compound	system	theory	remark	result
O vacancy in the near-interface region of crystalline monoclinic HfO<sub>2</sub>(001) on amorphous SiO<sub>2</sub>	2.0 Å into the amorphous SiO2 from interface 1, at a site bonded to 2 Si	r²SCAN	one site in one model; a nearby site is lower; a lower state of another sort isn't counted; the same calculation in HSE06 missed its lab check	U_eff = E(q+1) + E(q−1) − 2E(q) at q = +1 -0.14 eV
Si(100)-(2×1) with two Cl per dimer, one on each dimer atom	reaction Cl* + PH2(tBu) → PH(tBu)* + HCl (PH2(tBu) = (tert-butyl)phosphine), 1.18 nm² cell, gas at 10 Pa	transition-state theory on r²SCAN+rVV10	this method missed its lab check on sticking probabilities; a higher saddle may lie on the way; the saddle may be that of another motion	log₁₀ of the net reaction rate per surface site (s⁻¹) at 150 °C, side reactions ignored -11.4; log₁₀ of the net reaction rate per surface site (s⁻¹) at 250 °C, side reactions ignored -9.5; log₁₀ of the net reaction rate per surface site (s⁻¹) at 350 °C, side reactions ignored -8.2; log₁₀ of the net reaction rate per surface site (s⁻¹) at 450 °C, side reactions ignored -7.2
gaseous AsH2(OiPr)	name: isopropoxyarsine	binary-encounter-Bethe (BEB) theory on Hartree-Fock orbitals with an ωB97M-V threshold	not checked against measurements	total electron-impact ionization cross section at 70 eV 13.5 Å²; total electron-impact ionization cross section at 100 eV 13.2 Å²; total electron-impact ionization cross section at 200 eV 10.5 Å²; total electron-impact ionization cross section at 500 eV 6.12 Å²; total electron-impact ionization cross section at 1000 eV 3.71 Å²
Sn-for-Se substitution in a freestanding 1T-phase PtSe<sub>2</sub> monolayer	-	HSE	an unsure charge correction; such values missed their lab check	trap level E<sub>t</sub> − E<sub>v</sub> (2+/1+) -0.40 eV; trap depth E<sub>c</sub> − E<sub>t</sub> (2+/1+) 2.38 eV; charge-state transition energy E(+2/+1) on the absolute vacuum scale -6.54 eV; trap level E<sub>t</sub> − E<sub>v</sub> (1-/2-) 2.05 eV; trap depth E<sub>c</sub> − E<sub>t</sub> (1-/2-) -0.08 eV; charge-state transition energy E(-1/-2) on the absolute vacuum scale -4.08 eV
solid Zr(C15H28N3)(hmds)(NMe2)2 (C15H28N3 has SMILES CN(C)C(=NC1CCCCC1)[N-]C1CCCCC1)	molecular crystal, space group P-1, 2 formula units per primitive cell	PBE0-D4//rev-vdW-DF2	the same calculation in rev-vdW-DF2 missed its lab check on differences between like compounds	static-lattice sublimation energy 133.0 kJ mol⁻¹; sublimation enthalpy at 298 K, estimated as the static lattice energy magnitude minus 2RT 128.1 kJ mol⁻¹; D4 London dispersion contribution to the sublimation energy (no vibrations) 158.8 kJ mol⁻¹
gas-phase reaction RhCl(PF3)2 → RhCl(PF3) + PF3	-	PBE0-D3(BJ)	-	Rh-P bond distance to the departing ligand in the reactant complex 2.137 angstrom; overall Wiberg-Mayer bond order between the leaving ligand and the rest of the complex 0.85; compliance-based force constant of the bond that breaks 255 N/m; Bader charge of the leaving ligand in the reactant 0.12 e; D<sub>e</sub> (frozen fragment geometries) 244 kJ mol⁻¹
gas-phase dissociation SiPh(OMe)2⁺ → SiPh(OMe)⁺ + OCH3	-	ωB97M-V//ωB97X-D3(BJ)	not checked against measurements	dissociation energy (T = 0 K) 5.23 eV
gaseous LaMe	name: methyllanthanum	r²SCAN-D4//ωB97X-D3(BJ)	not checked against measurements; not a one-electron transition, so may not be a spectrum's first strong band	ionization energy without geometry relaxation 5.45 eV